Q: What does DFT-r2SCAN give for CrAsS [Pca21]?
A: The electron mass (along c) is 0.92 m_e, the electron mass (along a) is 1.2 m_e and the electron mass (along b) is 1.3 m_e.

Task: estimate the r2SCAN+rVV10 result for NaScCl4 [Pbcn].
Answer: electron mass (along c) 3.7 m_e and electron mass (along a) 15 m_e

Task: estimate the r2SCAN+U result for CrCmTeO6 [P-31c].
Answer: electron mass (in the ab plane) 0.50 m_e and electron mass (along c) 0.84 m_e

Q: What does r2SCAN+rVV10 give for KMgInCl6 [P-31c]?
A: The electron mass (in the ab plane) is 0.91 m_e and the electron mass (along c) is 1.5 m_e.

Q: What does r2SCAN+rVV10 give for Cs2HgCl4 [Pnma]?
A: The electron mass (along b) is 0.60 m_e, the electron mass (along a) is 0.70 m_e and the electron mass (along c) is 0.83 m_e.

Task: estimate the r2SCAN+rVV10 result for Cs2HF [R-3m].
Answer: electron mass (in the ab plane) 0.59 m_e and electron mass (along c) 1.2 m_e

Task: estimate the r2SCAN+U result for 2H-AgCoO2 [P63/mmc].
Answer: electron mass (in the ab plane) 0.73 m_e and electron mass (along c) 0.63 m_e

Task: estimate the DFT-r2SCAN result for BaBiGaO4 [P21/m].
Answer: electron mass (along a) 0.55 m_e, electron mass (along b) 0.98 m_e and electron mass (normal to the ab plane) 28 m_e

Task: estimate the DFT-r2SCAN result for AgAl3As2Se2 [P-4m2].
Answer: electron mass (in the ab plane) 0.17 m_e and electron mass (along c) 0.21 m_e

Task: estimate the r2SCAN+rVV10 result for NdSmBr3 [C2/m].
Answer: electron mass (along b) 0.82 m_e, electron mass (at 13° from c) 1.9 m_e and electron mass (at 13° from the normal to the bc plane) 8.2 m_e

Task: estimate the DFT-r2SCAN result for CaZn2N2 [P-3m1].
Answer: electron mass (in the ab plane) 0.17 m_e and electron mass (along c) 0.17 m_e

Task: estimate the DFT-r2SCAN result for K2SeF6 [P-3m1].
Answer: electron mass (in the ab plane) 1.3 m_e and electron mass (along c) 19 m_e

Task: estimate the r2SCAN+U result for Ba2NiFe10Sn2O22 [P-3m1].
Answer: electron mass (in the ab plane) 2.6 m_e

Q: What does r2SCAN+U+rVV10 give for CsTiI2Cl [Cmcm]?
A: The electron mass (along b) is 8.0 m_e, the electron mass (along c) is 9.6 m_e and the electron mass (along a) is 22 m_e.

Task: estimate the r2SCAN+rVV10 result for KNpCl5 [C2/c].
Answer: electron mass (at 3° from c) 22 m_e

Q: What does r2SCAN+rVV10 give for CsTl2IF2 [P21/m]?
A: The electron mass (normal to the ab plane) is 0.42 m_e, the electron mass (along a) is 1.2 m_e and the electron mass (along b) is 1.6 m_e.

Q: What does DFT-r2SCAN give for Zn4As2Se [Cmcm]?
A: The electron mass (along c) is 0.13 m_e, the electron mass (along b) is 0.21 m_e and the electron mass (along a) is 0.23 m_e.

Task: estimate the DFT-r2SCAN result for Rb2RhBr2F4 [I4/mmm].
Answer: electron mass (in the ab plane) 38 m_e

Q: What does DFT-r2SCAN give for alpha-lithium nitridovanadate?
A: The electron mass (in the ab plane) is 1.6 m_e and the electron mass (along c) is 3.0 m_e.

Q: What does r2SCAN+U give for GaTiF5 [C2/c]?
A: The electron mass (along c) is 2.5 m_e.

Q: What does r2SCAN+rVV10 give for Rb2Tl2CdBr6 [C2/m]?
A: The electron mass (along b) is 0.43 m_e, the electron mass (at 3° from [101]) is 0.58 m_e and the electron mass (at 3° from [10−1]) is 4.6 m_e.

Q: What does DFT-r2SCAN give for Ba5Nb3O3F20 [P63/m]?
A: The electron mass (along c) is 1.2 m_e.

Task: estimate the r2SCAN+U result for NaU3O8 [P-62m].
Answer: electron mass (in the ab plane) 3.2 m_e

Task: estimate the r2SCAN+rVV10 result for KCuAl2Cl8 [R-3].
Answer: electron mass (in the ab plane) 0.43 m_e and electron mass (along c) 0.51 m_e